Computed values

r2SCAN+rVV10 run on orthorhombic F4 Mo1 O6 V2 (Cmc21, No. 36) finished: ΔEf = -2.5 eV atom⁻¹
r2SCAN run on hexagonal gadolinium cobalt boride (GdCo4B) (P6/mmm, No. 191) finished: ΔEf = -0.2 eV atom⁻¹
PBE run on monoclinic cobalt chromium oxide (CoCr2O7) (C2, No. 5) finished: ΔEf = -1.6 eV atom⁻¹
r2SCAN run on orthorhombic intermetallic GdCoGa (Pnma, No. 62) finished: ΔEf = -0.4 eV atom⁻¹
r2SCAN+U run on rhombohedral cesium cobalt oxide (Cs2Co2O5) (R-3m, No. 166) finished: ΔEf = -1.2 eV atom⁻¹
r2SCAN run on rhombohedral intermetallic PaMg2 (R-3m, No. 166) finished: ΔEf = 0.2 eV atom⁻¹
r2SCAN+U run on triclinic Cr2 Mg1 O6 Si1 (P-1, No. 2) finished: ΔEf = -2.7 eV atom⁻¹
r2SCAN run on orthorhombic intermetallic CsAuGa (Cmce, No. 64) finished: ΔEf = -0.2 eV atom⁻¹
PBE run on orthorhombic tungsten cobalt phosphide (WCoP) (Pnma, No. 62) finished: ΔEf = -0.5 eV atom⁻¹
r2SCAN+rVV10 run on monoclinic Fe1 H4 N1 S2 (C2/c, No. 15) finished: ΔEf = -0.5 eV atom⁻¹
r2SCAN run on orthorhombic B1 Na3 O3 (Pmmn, No. 59) finished: ΔEf = -2.1 eV atom⁻¹
r2SCAN+U run on triclinic potassium nickel manganese oxide (K6Ni5Mn6O23) (P1, No. 1) finished: ΔEf = -1.6 eV atom⁻¹
PBEsol run on TlCo2Te2 (I4/mmm) finished: ΔEf = -0.1 eV atom⁻¹
r2SCAN+U run on monoclinic copper magnesium nickel oxide (CuMg3Ni2O6) (C2/m, No. 12) finished: ΔEf = -2.0 eV atom⁻¹
PBE run on monoclinic intermetallic LiSc4Sn4 (P21/c, No. 14) finished: ΔEf = -0.6 eV atom⁻¹
PBE run on hexagonal cerium platinum antimonide (CePtSb) (P63mc, No. 186) finished: ΔEf = -1.0 eV atom⁻¹
r2SCANh run on triclinic Ba2 Ca1 O6 Po1 (P1, No. 1) finished: ΔEf = -2.3 eV atom⁻¹
r2SCAN run on MnFeO2 (R-3m) finished: ΔEf = -1.5 eV atom⁻¹
PBE run on CoPdP (P4/nmm) finished: ΔEf = -0.6 eV atom⁻¹
r2SCAN run on ZnSbF7 (Imma) finished: ΔEf = -2.5 eV atom⁻¹
r2SCAN+U run on monoclinic nickel manganese fluoride (NiMn2F6) (C2/m, No. 12) finished: ΔEf = -2.7 eV atom⁻¹
r2SCAN+D4 run on monoclinic B2 Cl1 H5 (P21/m, No. 11) finished: ΔEf = -0.2 eV atom⁻¹
r2SCAN+U+rVV10 run on tetragonal potassium vanadium chloride (K2VCl6) (I4/mmm, No. 139) finished: ΔEf = -1.8 eV atom⁻¹
r2SCAN run on Sr3La2Sn3 (Cmcm) finished: ΔEf = -0.8 eV atom⁻¹